Simulation summary

tetragonal (P42/nmc) ZrO2 with Y on 6.25% of the cation sites and compensating vacancies on 1.56% of the O sites, clamped to the polar phase's (111) plane at +2% biaxial strain, in its own lowest orientation, one quasi-random Zr30Y2O63 cell by DFT-PBEsol (remark: not checked against measurements; the tetragonal cell is distorted, and is tetragonal only on average) -> mean optical permittivity 5.41
clean Mo(110), reaction HfCl4 → HfCl4* (between the inhibitors) at a full inhibitor layer of (dimethylamino)trimethylsilane (bound by SiMe3(NMe2) → SiC5H14N* + ½ H2; 2.0 per nm²), 1.54 nm² periodic slab model by optB88-vdW//r²SCAN+rVV10 (remark: not checked against measurements; the inhibitors move aside, over an unknown barrier; the top may be a constrained point on the way into the layer) -> transition-state energy (relative to the separated reactants) -0.29 eV, activation barrier (from the adsorbed state) 0.26 eV
α-quartz SiO2(0001) with 9.7 geminal silanols per nm², band of the O-H stretch of hydrogen-bonded OH bonded to Si (the higher in wavenumber of 2 such; 7 modes per cell), slab model with a cell area of 1.4 nm² by DFT-PBEsol -> mean length of the stretching bonds 0.991 Å
overlayer of Al$_{2}$O$_{3}$ on (001)-oriented In$_{0.5}$Ga$_{0.5}$As terminated by cations, In atom (bonded to 4 As at 2.61 to 2.63 Å; 9.3 Å into the In0.5Ga0.5As from the interface) in a stack by PBEsol ΔSCF on HSE06 geometries (remark: atoms' shifts narrowly missed their lab check; one small model of the interface; the alloy is an ordered stand-in) -> core-level In 3d binding-energy shift (relative to the mean line inside the In0.5Ga0.5As) 0.00 eV, initial-state part of the In 3d shift (relative to the mean line inside the In0.5Ga0.5As) 0.00 eV, final-state (screening) part of the In 3d shift (relative to the mean line inside the In0.5Ga0.5As) 0.00 eV
cubic copper (Fm-3m), Mg-O pair (Mg on Cu's site and interstitial O), periodic simulation cell of 108 sites by PBEsol on rescaled r²SCAN geometries (remark: not checked against measurements; only an order of magnitude, with no vibrational entropy) -> log10 of the equilibrium pairing constant (the pairs' concentration over the product of the lone atoms', all per host atom, in dilute solution at 100 °C) 10.9, log10 of the equilibrium pairing constant (the pairs' concentration over the product of the lone atoms', all per host atom, in dilute solution at 400 °C) 6.4
hydroxyl-terminated bixbyite In$_{2}$O$_{3}$(111) with 3.4 bridging OH groups per square nanometer, surface In atom (bonded to 5 O, and to N of the adsorbate; 1.0 Å below the adsorbate-free surface's top heavy atom) beside the adsorbed product of the step O-H* + Hf(NEtMe)4 → O-Hf(NEtMe)3* + HNEtMe, surface concentration Γ = 0.56 nm⁻² by r²SCAN on r²SCAN+rVV10 geometries (remark: the product may have lower forms) -> Bader charge of In (ground state) 1.89 e, Bader charge of In (with the core hole, counting its charge) 2.29 e
perovskite SrHfO$_{3}$ with 4 Sr replaced by Ba in a supercell of 8 formula units, one quasi-random cell, stress-free, space group Pmm2 by DFT-PBEsol (remark: not checked against measurements) -> computed band gap 3.86 eV
amorphous InGaZnO4 of low density (5.24 g/cm³), metal atom (of those within 4 Å) whose 1s level changes most at interstitial H (charge +1) by HSE06 on r²SCAN geometries (remark: such values missed their lab check; a learned potential made the glass; some sites aren't minima in HSE06) -> size of the quadrupole coupling C_Q of ⁷¹Ga (mean over 11 sites where that is Ga) 17.1 MHz, size of the quadrupole coupling C_Q of ⁷¹Ga (lowest of 11 sites where that is Ga) 7.4 MHz, size of the quadrupole coupling C_Q of ⁷¹Ga (highest of 11 sites where that is Ga) 29.3 MHz, scatter (1σ) of the size of the quadrupole coupling C_Q of ⁷¹Ga (over 11 sites where that is Ga) 6.3 MHz
initially bare NiAl(110), after adsorbing 8.7 F per nm², reaction F(g) → F(surface), 0.92 nm² cell by rev-vdW-DF2//r²SCAN+rVV10 (remark: r2SCAN+rVV10 missed its lab check; a rebuilt layer, which a real surface needn't reach) -> mean reaction energy (from zero up to this coverage) -5.36 eV
H-passivated Si(100)-2×1 surface made up of H–Si–Si–H dimers, band of the antisymmetric C-H stretch of CH3 bonded to N (the higher in wavenumber of 2 such; one mode per cell) at the reacting site after the step Si-H* + Hf(NEtMe)4 → Si-Hf(NEtMe)3* + HNEtMe, slab model with a cell area of 1.2 nm² by DFT-PBEsol (remark: not checked against measurements; the product may have lower forms) -> infrared intensity (per cell, field normal to the surface) 0.3 km/mol
aqueous species Si(NH$_{2}$)$_{2}$F–NHSiH$_{3}$, reactant state, dash marks the bond to be attacked by ωB97M-V/SMD//B3LYP-D4 -> Si-N Wiberg bond order (bond to the leaving group) 0.76, intrinsic atomic orbital charge on the central Si 1.85 e, intrinsic atomic orbital charge on the leaving N -1.21 e, HOMO energy -9.524 eV, LUMO energy (may be a diffuse state) 0.815 eV
RuO$_{4}$ adsorbate on Ru(0001) by r²SCAN+rVV10//rev-vdW-DF2 (remark: the same calculation in rev-vdW-DF2 missed its lab check; some starts fell apart, so it may be short-lived) -> adsorption energy (negative if bound) -5.44 eV, formation energy (against Ru(s), H2O(g) and H2(g)) 1.75 eV
gaseous PdH2, name: palladium dihydride by ωB97M-V without VV10//ωB97X-D3(BJ) (remark: not checked against measurements; a species has a lower, rearranged form) -> mean static electronic polarizability 5.67 Å³
4H-SiC (P63mc) with Sn on 6.25% of the Si sites (3.0×10²¹ cm⁻³), periodic array of neutral dopants, site beside 4 C (hexagonal), at the undoped r2SCAN lattice, site symmetry 3m, no spin-orbit coupling by HSE06 on r²SCAN geometries (remark: not checked against measurements; another form is close in energy, and other methods may prefer it) -> number of free carriers per dopant in the host's bands 0.00
uncovered (111) face of CoSi$_{2}$ with a terminal silicon–cobalt–silicon trilayer, surface Co atom (bonded to 7 Si, and to Cl of the adsorbate; 0.5 Å below the adsorbate-free surface's top heavy atom) beside reacted GeCl4 (split into Cl3Ge (on Co and Si) and Cl (on Co and Si)), surface concentration Γ = 0.91 nm⁻² by r²SCAN on r²SCAN+rVV10 geometries (remark: other products may be lower) -> Bader charge of Co (ground state) -0.78 e, Bader charge of Co (with the core hole, counting its charge) -0.53 e
F-terminated α-Al$_{2}$O$_{3}$(0001) (15.3 F/nm²), reaction Al* + 3 F* + 3 Sn(acac)2(g) → Al vacancy + Al(acac)3(g) + 3 SnF(acac)(g) at a top Al atom (originally bonded to 3 O and 3 F), in-plane supercell area: 1.37 nm2 by HSE06-D3(BJ)//r²SCAN+rVV10 (remark: r2SCAN+rVV10 missed its lab check on which materials etch) -> overall reaction energy per atom removed 2.74 eV